{"compound": "ZrSiC2", "space_group": "R3m", "method": "AM05", "enthalpy of formation [eV per atom]": 0.05}
{"compound": "titanium indium oxide TiIn3O6", "space_group": "R3", "method": "PET-OMat-S (machine-learned potential)", "average volume per atom [A^3/atom]": 12.8}
{"compound": "Ga2CS", "space_group": "R3m", "system": "uniaxially strained by -1% along [0001]", "method": "DFT (PBE)", "average electron effective mass [m_e]": 0.32}
{"compound": "MnP-type PtGe", "space_group": "Pnma", "method": "PET-OMat-S (machine-learned potential)", "lowest optical-branch frequency at the BZ center (negative for an imaginary mode) [cm-1]": 25.28}
{"compound": "dhcp aluminium", "system": "ε_biax = +2% in the (0001) plane", "method": "EAM (force field)", "lowest optical-branch frequency at the BZ center (negative for an imaginary mode) [cm-1]": 65.29}
{"compound": "ordered Sr0.5Ca0.5H2", "space_group": "Pmn21", "method": "DFT (PBEsol)", "unit-cell parameter a [angstrom]": 3.679, "lattice parameter b [angstrom]": 6.037, "cell length c [angstrom]": 6.935, "mass per unit volume [g/cm3]": 2.840, "average nearest-neighbor distance [angstrom]": 2.335}
{"compound": "CdNi3O4", "space_group": "C2/m", "system": "+2.25% shear strain between [100] and [001]", "method": "DFT (PBEsol)", "average nearest-neighbor distance [angstrom]": 2.081, "shortest Ni nearest-neighbour distance [angstrom]": 2.017, "distance from nickel to the furthest atom in its first coordination sphere [angstrom]": 2.159}
{"compound": "rock-salt cadmium(II) telluride", "method": "DFT (PBEsol)", "density of states at the Fermi level [states/eV per atom]": 0.518, "average band velocity magnitude at EF [10⁵ m/s]": 5.229, "shear modulus (VRH average) [GPa]": 21.26, "E_Hill [GPa]": 56.69, "single-crystal elastic constant C11 [GPa]": 101.4, "single-crystal elastic constant C12 [GPa]": 34.26, "experiment": "CdTe (F-43m): shear modulus 14 GPa (polycrystal, 298 K), Young's modulus 36.5 GPa (polycrystal, 298 K, hot-pressed Irtran)"}